Calculated properties

[DFT-LDA] Mo1 Re1 Se8 Ta1 W1 in Pmm2 (remark: doubtful: it includes the strain energy of another functional's geometry): excess enthalpy over a mechanical mixture of Pmm2 TaMo2ReSe8 and Pmm2 TaW2ReSe8 = 0.984 meV per atom